When polar orthorhombic (Pca21) HfO2 with uncompensated vacancies on 3.12% of the O sites ((001) film at -2% biaxial strain, Hf32O62 cell, uniform polarization reversal with oxygen crossing the cation planes, through Pbcm) is calculated with PBEsol (remark: not checked against measurements), the ΔE_sw (switching barrier) is 133.2 meV per formula unit, the energy of the switched state relative to the initial state, with the dopant sites unchanged is 0.0 meV per formula unit and the c-axis spontaneous polarization, half the polarization change on switching is 66.0 μC cm⁻². When wurtzite AlN with Ga on 12.5% of the cation sites and Gd on 12.5% of the cation sites (stress-free, one quasi-random Al36Ga6Gd6N48 cell, uniform polarization reversal through the layered hexagonal structure) is calculated with PBEsol (remark: not checked against measurements), the ΔE_sw (switching barrier) is 224.2 meV per formula unit and the energy of the switched state relative to the initial state, with the dopant sites unchanged is -1.2 meV per formula unit.